chalcopyrite LiAlTe₂, holes in the valence band; r2SCAN + SOC; maximum PF/τ at 300 K 8.5 ×10¹⁰ W/(m K² s); maximum PF/τ at 600 K 25 ×10¹⁰ W/(m K² s); maximum PF/τ at 900 K 37 ×10¹⁰ W/(m K² s)
intermetallic EuHg₂ [P6/mmm]; DFT-r2SCAN; computed band gap with SOC 0.00 eV